First-principles data

Crystal; Symmetry; System; Functional; Result
BeGeN2; Pna2_1, orthorhombic; -; r2SCAN meta-GGA; "ε∞ 4.93; phonon contribution to the static permittivity 4.22; RI 2.22; optical birefringence 0.051; sub-bandgap reflectance 0.143; αel 4.97 Å³ per formula unit"
Ca(BF4)2; C2/m; electrons; r²SCAN + spin-orbit coupling; "S (600 K, doping 1e+18 cm⁻³) -548 μV/K; S (600 K, doping 1e+19 cm⁻³) -351 μV/K; S (600 K, doping 1e+20 cm⁻³) -167 μV/K; S (600 K, doping 1e+21 cm⁻³) -46 μV/K"